Computed values

| Compound | Space group | Functional | Remark | Result |
|---|---|---|---|---|
| Nb4HfSi2Sb | I4/mcm | DFT (r2SCAN) | - | formation energy from the elements -0.6 eV per atom |
| Cs2TcO3F3 | P63mc | r²SCAN+rVV10 | - | formation energy from the elements -2.4 eV per atom |
| Sn4Au4Zr3 | Immm | DFT (r2SCAN) | the magnetic order is undecided | magnetic moment 0.0 μ_B/atom |
| AlPt3Fe2 | P2/m | DFT (r2SCAN) | - | density 14.30 g/cc; energy relative to competing phases 1 meV per atom; cohesion energy 5.59 eV per atom; N(EF) 0.41 per eV per atom |